Simulation summary

When wurtzite BeS (-1.5% biaxial strain in the (11-20) plane) is calculated with DFT-PBEsol, the calculated Eg^dir is 4.899 eV. When Ga2Si2S3O3 (space group P1) is calculated with hybrid DFT (HSE06), the calculated bandgap is 3.03 eV. We ran DFT-PBEsol on WMo2Co2 (space group I4mm) and found that its volume is 13.4 Å³ per atom. When Li3Au3HF5 (space group Cm) is calculated with DFT (r2SCAN), the volume is 12.0 Å³ per atom. When HfCu3Se4 (space group P-43m) is calculated with optB88-vdW (remark: doubtful: it includes the strain energy of another functional's geometry), the formation energy from the elements is -0.54 eV/atom. When Be2CdSe2Te (space group Cmc2_1) is calculated with r²SCAN+D4 (remark: without LO-TO splitting), the maximum zone-center phonon frequency (no LO-TO splitting) is 509 1/cm. When Ac4AsPH4Br2 (space group C2/m) is calculated with DFT (r2SCAN) (remark: doubtful), the hole effective mass (harmonic mean over directions) is 0.456 m0. We ran hybrid DFT (HSE06) on La2TeSeHF (space group Imm2) and found that its volume is 22.0 Å³ per atom. We ran DFT (LDA) on TiHf2NbC4 (space group Pmm2) and found that its volume is 11.2 Å³ per atom. When Ba2Cu2MnO2Se2 (space group I4/mmm) is calculated with DFT-PBEsol, the softest optical mode frequency at q = 0 (negative if unstable) is 37.72 1/cm. When Cs2ThSnS4 (space group P2/m) is calculated with vdW-DF-cx, the calculated Eg^dir is 1.716 eV. We ran MS1 on Cu4S3O (space group I-42m) (at 2.5 GPa) and found that its near-Fermi-level density of states (DOS, window half-width ≈ 0.2 eV) is 0.419 states/eV per atom.